Simulation summary

HSE06 ΔSCF on r2SCAN+rVV10 geometries gives a surface O atom (bonded to 2 Hf, and to Al of the adsorbate; 0.1 Å below the adsorbate-free surface's top heavy atom) beside intact adsorbed AlMe2(OiPr) on clean (001)-oriented monoclinic HfO2 surface (adsorption density 0.95 nm⁻²) (remark: its lab check passed, but had no case like this; the surface is metastable, as it has a lower form; at best metastable, as a reacted form is lower; a bond of the surface opens) an O 1s binding energy (referenced to the vacuum level of the adsorbate-free surface, calibrated to one measured line) of 536.08 eV and an O 1s CLS relative to the substrate component of 0.03 eV.